Calculated properties

Crystal  Symmetry  System  Method  Remark  Result
Zn2WO4  C2/c, monoclinic  H at an interstitial site  HSE06  -  donor level (+/0) above E_v 1.40 eV; donor level (+/0) below E_c 0.47 eV; acceptor level (0/−) above E_v 1.40 eV; acceptor level (0/−) below E_c 0.46 eV
CdInPSe  R3m, rhombohedral  Se vacancy  r2SCAN+rVV10 with HSE06 band edges  -  transition level (2+/0) above E_v 0.62 eV; transition level (2+/0) below E_c 0.74 eV
La2SnS5  Pbam, orthorhombic  substitutional Sb on the Sn site  DD-RSH-CAM  -  donor level (+/0) above E_v 0.50 eV; donor level (+/0) below E_c 0.14 eV; acceptor level (0/−) above E_v 0.58 eV; acceptor level (0/−) below E_c 0.07 eV
BaSi7N10  Pc, monoclinic  interstitial N  HSE06  -  double donor level (2+/+) above E_v 0.58 eV; double donor level (2+/+) below E_c 4.70 eV; donor level (+/0) above E_v 1.57 eV; donor level (+/0) below E_c 3.70 eV; acceptor level (0/−) above E_v 2.97 eV; acceptor level (0/−) below E_c 2.30 eV
ScAlCO  P63mc, hexagonal  substitutional Mg on the Al site  HSE06  further charges may be stable  acceptor level (0/−) above E_v 0.18 eV; acceptor level (0/−) below E_c 1.99 eV
tetragonal AgInS2  -  H at an interstitial site  HSE06  -  donor level (+/0) above E_v 1.51 eV; donor level (+/0) below E_c 0.02 eV
Cd5OS4  I-4m2  F on O's site  HSE06  -  donor level (+/0) above E_v 1.72 eV; donor level (+/0) below E_c 0.02 eV
beta-PtO2  Pnnm  interstitial Cu  r2SCAN with HSE06 band edges  -  double donor level (2+/+) above E_v 1.05 eV; double donor level (2+/+) below E_c 0.99 eV; donor level (+/0) above E_v 1.89 eV; donor level (+/0) below E_c 0.15 eV
Sc(TeO3)F  Pnna, orthorhombic  substitutional Sb on the Te site  r2SCAN with HSE06 band edges  -  acceptor level (0/−) above E_v 1.77 eV; acceptor level (0/−) below E_c 2.83 eV
ScVTe2O8  P21/c, monoclinic  substitutional Zr on the Sc site  r2SCAN+rVV10 with HSE06 band edges  further charges may be stable  donor level (+/0) above E_v 3.19 eV; donor level (+/0) below E_c 0.80 eV
huntite-type NdGa3(BO3)4  -  Nd-on-Ga antisite  r2SCAN with HSE06 band edges  4f levels left out  donor level (+/0) above E_v 1.12 eV; donor level (+/0) below E_c 5.52 eV; acceptor level (0/−) above E_v 5.80 eV; acceptor level (0/−) below E_c 0.85 eV; double acceptor level (−/2−) above E_v 5.96 eV; double acceptor level (−/2−) below E_c 0.69 eV
β-Si3N4  P63/m, hexagonal  pair made of substitutional Mg on the Si site and substitutional B on the Si site  PBE0  the host may rearrange around B_Si–Mg_Si(+1)  donor level (+/0) above E_v 0.56 eV
La2GaN3  C2/c, monoclinic  interstitial N  r2SCAN with HSE06 band edges  further charges may be stable  transition level (3+/+) above E_v 0.97 eV; transition level (3+/+) below E_c 1.66 eV; transition level (+/−) above E_v 1.06 eV; transition level (+/−) below E_c 1.57 eV; transition level (−/3−) above E_v 2.41 eV; transition level (−/3−) below E_c 0.21 eV
alpha-PbO2-type GeO2  -  substitutional N on the O site  r2SCAN with HSE06 band edges  -  triple donor level (3+/2+) above E_v 0.25 eV; triple donor level (3+/2+) below E_c 3.73 eV; double donor level (2+/+) above E_v 1.02 eV; double donor level (2+/+) below E_c 2.96 eV; donor level (+/0) above E_v 1.04 eV; donor level (+/0) below E_c 2.93 eV
beta-K2CO3  C2/c  interstitial K  DD-RSH-CAM  further charges may be stable  donor level (+/0) above E_v 7.57 eV; donor level (+/0) below E_c 1.42 eV
ZnBe3Se4  P-43m  Zn on Se's site  r2SCAN with HSE06 band edges  -  double acceptor level (−/2−) above E_v 3.47 eV; double acceptor level (−/2−) below E_c 0.09 eV